Calculated properties

transition-state theory on rev-vdW-DF2//r²SCAN+rVV10 predicts that the reaction CCTBA → Co2(CO)5(C6H10)* + CO* (CCTBA = dicobalt hexacarbonyl tert-butylacetylene) at a full inhibitor layer of butanethiol (bound by BuSH → C4H9S* + ½ H2; 5.7 per nm²) on bare ruthenium(0001) (1.57 nm² cell, gas at 10 Pa) (remark: not checked against measurements; a surface atom is drawn up, over an unknown barrier; from a constrained structure, not a true saddle; the final products' energy is unknown; the inhibitors move aside, over an unknown barrier; with estimated vibrations) has a log10 of the site-normalized net reaction rate in s⁻¹ at 150 °C, with competing channels neglected of -68.1, a log10 of the site-normalized net reaction rate in s⁻¹ at 250 °C, with competing channels neglected of -56.2 and a log10 of the site-normalized net reaction rate in s⁻¹ at 350 °C, with competing channels neglected of -48.0.
transition-state theory on ωB97M-V//r²SCAN+rVV10 predicts that the reaction Hf(NEtMe)4 → HfC12H32N4(H)* (in which the surface's O-H bond parts, with what it took from the surface in brackets; Hf(NEtMe)4 = tetrakis(ethylmethylamido)hafnium) at a full inhibitor layer of (dimethylamino)trimethylsilane (bound by SiMe3(NMe2) + H* → SiC3H9* + C2H7N; 2.5 per nm²) on amorphous HfO₂ surface bearing 6.7 OH groups per nm² (1.19 nm² cell, gas at 10 Pa) (remark: not checked against measurements; a product has no bond to the surface, and might desorb; an unconfirmed saddle; one patch of a glass that a learned potential made; the product can fall back, so it assumes a further step that takes 1 s; with estimated vibrations) has a log10 of the site-normalized net reaction rate in s⁻¹ at 150 °C, with competing channels neglected of -10.8, a log10 of the site-normalized net reaction rate in s⁻¹ at 250 °C, with competing channels neglected of -12.3 and a log10 of the site-normalized net reaction rate in s⁻¹ at 350 °C, with competing channels neglected of -13.2.
transition-state theory on ωB97M-V//r²SCAN+rVV10 predicts that the reaction O-H* + Ru(EtCp)2 → O-Ru(EtCp)* + EtCpH (Ru(EtCp)2 = bis(ethylcyclopentadienyl)ruthenium) at a full inhibitor layer of bis(dimethylamino)dimethylsilane (bound by SiMe2(NMe2)2 + H* → SiC4H12N* + C2H7N; 2.1 per nm²), less one molecule per cell, on amorphous SiO₂ surface bearing 4.1 OH groups per nm² (1.45 nm² cell, gas at 10 Pa) (remark: not checked against measurements; one patch of a glass that a learned potential made; the reference layer relaxed to a lower form; the slab has a lower form; with estimated vibrations) has a log10 of the site-normalized net reaction rate in s⁻¹ at 150 °C, with competing channels neglected of -20.6, a log10 of the site-normalized net reaction rate in s⁻¹ at 250 °C, with competing channels neglected of -16.9 and a log10 of the site-normalized net reaction rate in s⁻¹ at 350 °C, with competing channels neglected of -14.7.
transition-state theory on rev-vdW-DF2//r²SCAN+rVV10 predicts that the reaction Mn(EtCp)2 → C14H17Mn* + H* (by C-H scission, on the surface's metal atoms; Mn(EtCp)2 = bis(ethylcyclopentadienyl)manganese) on bare TiN(100) (1.16 nm² cell, gas at 10 Pa) (remark: this method missed its lab check on sticking probabilities; assumes that the H is carried off; crowded by its periodic images; the adsorbed molecule has a nearly broken bond; the gas's spin state is unsure; the product is barely a minimum; with estimated vibrations) has a log10 of the site-normalized net reaction rate in s⁻¹ at 150 °C, with competing channels neglected of 4.2, a log10 of the site-normalized net reaction rate in s⁻¹ at 250 °C, with competing channels neglected of 4.2, a log10 of the site-normalized net reaction rate in s⁻¹ at 350 °C, with competing channels neglected of 4.1 and a log10 of the site-normalized net reaction rate in s⁻¹ at 450 °C, with competing channels neglected of 4.1.
transition-state theory on r²SCAN+rVV10 predicts that the reaction Ru(tmm)(CO)3 → C7H5O3Ru* + H* (by C-H scission; Ru(tmm)(CO)3 = tricarbonyl(trimethylenemethane)ruthenium) at a full inhibitor layer of acetylacetone (enol) (bound by Hacac → C5H7O2* + ½ H2; 2.7 per nm²) on bare tungsten(110) (1.48 nm² cell, gas at 10 Pa) (remark: not checked against measurements; an unconfirmed saddle; assumes that the H is carried off; the top may be a constrained point on the way into the layer; with estimated vibrations) has a log10 of the site-normalized net reaction rate in s⁻¹ at 150 °C, with competing channels neglected of -24.8, a log10 of the site-normalized net reaction rate in s⁻¹ at 250 °C, with competing channels neglected of -20.7 and a log10 of the site-normalized net reaction rate in s⁻¹ at 350 °C, with competing channels neglected of -17.9.
transition-state theory on rev-vdW-DF2//r²SCAN+rVV10 predicts that the reaction CCTBA → Co2(CO)5(C6H10)* + CO* (CCTBA = dicobalt hexacarbonyl tert-butylacetylene) at a full inhibitor layer of aniline (bound by aniline → C6H6N* + ½ H2; 5.4 per nm²), less one molecule per cell, on bare Cu(111) (1.48 nm² cell, gas at 10 Pa) (remark: not checked against measurements; a higher saddle may lie on the way; a product has no bond to the surface, and might desorb; a surface atom is drawn up, over an unknown barrier; an unconfirmed saddle; the product can fall back, so it assumes a further step that takes 1 s; with estimated vibrations) has a log10 of the site-normalized net reaction rate in s⁻¹ at 150 °C, with competing channels neglected of -27.5, a log10 of the site-normalized net reaction rate in s⁻¹ at 250 °C, with competing channels neglected of -24.7 and a log10 of the site-normalized net reaction rate in s⁻¹ at 350 °C, with competing channels neglected of -22.9.